Calculated properties

Crystal, Space group, Method, Kurtz–Perry effective second-harmonic generation coefficient dKP [pm/V], d_max for E(2ω) ∥ E(ω) [pm/V], Nonlinear optical Miller delta δM [pm/V]
Sr2SnSeS3, No. 40, DFT (r2SCAN), 11.6, 19.0, 0.182